Calculated properties

r2SCAN run on K₂Zr(BO₃)₂ [R3̄m], neutral Va_O center finished: change of the net moment by a vacancy = 0.00 μB
r2SCAN run on AgAuS [P2₁/m] finished: volume = 22.9 Å³ per atom
r2SCAN run on MnAl₄(121) [I4/m] finished: surface energy = 0.96 J/m²
r2SCAN run on LaPt₄Zn₆(101̄1) [P6̄m2] finished: surface energy = 1.25 J/m²